Simulation summary

formula  symmetry  case  functional  remark  isotropic ⁹¹Zr hyperfine coupling a [MHz]
m-ZrO2  -  complex formed by O-site C and Zr-site Al, charge 0, spin 1/2, on the O site with 3 Zr at a mean 2.09 Å, about C1 symmetry, nucleus: Zr with 7 O at 2.03 to 2.34 Å, 3.31 Å from the atom with the most spin  HSE  this charge is never the stable one; the isotropic part is numerically unsure by about 3 MHz; the isotropic part lacks core polarization  -8.77
ZrHfO4  No. 7  complex formed by Hf-site Ga and O-site C, polar orthorhombic phase, Hf and Zr in alternate (001) planes, charge 0, spin 1/2, on the O site with 2 Hf and 1 Zr at a mean 2.11 Å, about C1 symmetry, nucleus: Zr with 7 O at 2.03 to 2.83 Å and 1 C at 2.31 Å, 2.31 Å from the atom with the most spin  r2SCAN on HSE06 geometries  this charge is never the stable one; the isotropic part is numerically unsure by about 3 MHz; the isotropic part lacks core polarization; in a test radical the isotropic part was over 25% off the all-electron value  14.1